{"compound": "Ni3Si", "space_group": "Pm-3m, No. 221", "system": "Ga impurity, rich limits set by the pure elements or spontaneous vacancies, ignoring other compounds", "method": "DFT-r2SCAN", "remark": "not checked against measurements", "Ni-rich equilibrium activation enthalpy of interstitial diffusion, with its most stable site as the zero of energy [eV]": 5.65, "Si-rich equilibrium activation enthalpy of interstitial diffusion, with its most stable site as the zero of energy [eV]": 4.93}
{"compound": "Wulff-shaped particle of zinc blende (F-43m) ZnO", "system": "with water at a chemical potential of -1.5 eV from a free molecule's energy at 0 K, from bulk and surface energies alone", "method": "r²SCAN+rVV10", "remark": "this method missed its lab check; rough under about 2 nm", "equivalent sphere diameter below which it is more stable than the wurtzite (P63mc) phase (at that phase's density) [nm]": 1.2}
{"compound": "bare zinc-blende ZnS(110)", "system": "surface Zn atom (bonded to 3 S, and to Cl and Hf of the adsorbate; 0.5 Å below the adsorbate-free surface's top heavy atom) beside intact adsorbed HfCl4, coverage 0.82 per nm²", "method": "HSE06 ΔSCF on r²SCAN+rVV10 geometries", "remark": "its lab check passed, but had no case like this", "Zn 2p3/2 core-level shift with respect to the substrate line [eV]": 0.23}
{"compound": "amorphous indium gallium zinc oxide with an atomic ratio of In:Ga:Zn = 1:3:6", "system": "Ga atom (bonded to 4 O; 2.81 Å from the defect) at an O vacancy holding one H (charge -1; as H on metal; the missing O was bonded to 1 Ga and 3 Zn; nearest metals Zn at 1.5 Å, Ga at 1.7 Å, Zn at 2.0 Å, Zn at 2.3 Å and Ga at 3.5 Å)", "method": "HSE06 on r²SCAN geometries", "remark": "such values missed their lab check; a learned potential made the glass; metals trap two of the electrons, and in HSE06 such forms are almost never as stable as charge +1", "⁷¹Ga quadrupolar coupling constant C_Q [MHz]": 13.5}
{"compound": "amorphous indium gallium zinc oxide with an atomic ratio of In:Ga:Zn = 3:1:2", "system": "Zn atom (bonded to 4 O; 3.25 Å from the defect) at an O vacancy holding one H (charge -1; as H on metal; the missing O was bonded to 3 In and 1 Ga; nearest metals In at 2.0 Å, Ga at 2.1 Å, In at 2.2 Å, In at 2.2 Å and Zn at 3.3 Å)", "method": "LAK on r²SCAN geometries", "remark": "such values missed their lab check; a learned potential made the glass; it may ionize in a larger cell; metals trap two of the electrons, and in HSE06 such forms are almost never as stable as charge +1", "⁶⁷Zn quadrupolar coupling constant C_Q [MHz]": 10.0}
{"compound": "a-In2O3", "system": "In atom (with a share of the trapped electrons; neighbours O at 2.16, 2.16, 2.26, 2.37 and 2.58 Å; nearest metal In at 2.86 Å; 3.84 Å from the defect) at interstitial H (charge -1; as a hydroxyl; nearest metals In at 2.4 Å, In at 2.5 Å, In at 2.7 Å, In at 2.9 Å and In at 2.9 Å)", "method": "LAK ΔSCF on r²SCAN geometries", "remark": "not checked against measurements; a learned potential made the glass; it may ionize in a larger cell; metals trap two of the electrons, and in HSE06 such forms are almost never as stable as charge +1; includes a lasting rearrangement of the glass; without the cell's charged background, about 0.2 eV higher per unit of positive charge", "ΔBE(In 3d) relative to the In mean in the defect-free film [eV]": -0.41}
{"compound": "TiSi2", "space_group": "Cmcm", "system": "Rh migration by the vacancy mechanism, on Si's site, paired with a vacancy of Si, axes a < c < b, rich limits set by the pure elements or spontaneous vacancies, ignoring other compounds", "method": "RPBE on r²SCAN geometries", "remark": "the same calculation in r2SCAN missed its lab check; diffusion in real samples may be far faster", "Ti-rich activation energy for diffusion via equilibrium vacancies [eV]": 1.30, "Si-rich activation energy for diffusion via equilibrium vacancies [eV]": 1.99}
{"compound": "zinc-blende GaP", "space_group": "F-43m", "system": "Rh on Ga's site, net spin 1 μB at charge +1 and 0 μB at charge 0", "method": "HISS", "remark": "the spin is unsure; a lower electronic state was found; such values missed their lab check", "photon energy of vertical emission on electron capture at charge +1, if radiative [eV]": 1.67, "optical ionization energy (vertical) for electron detrapping from charge 0 [eV]": 2.25, "vertical emission energy for radiative hole capture at charge state 0 [eV]": 0.29, "vertical hole photoionization energy of the defect in charge state +1 [eV]": 0.87}